Computed values

r2SCAN+U run on Ni2MnIrO8 (space group Cmmm) finished: nearest-neighbour Mn–O distance = 1.83 Å, nearest-neighbour Ir–O distance = 1.84 Å, nearest-neighbour Ni–O distance = 1.94 Å